First-principles data

r2SCAN + spin-orbit coupling gives C9H16N2O7S (space group P21) an electronic band gap at the r2SCAN+SOC level of 3.95 eV.

r2SCAN predicts that WPdPt₁₄ (space group P4/mmm) has a formation enthalpy of -0.10 eV atom⁻¹.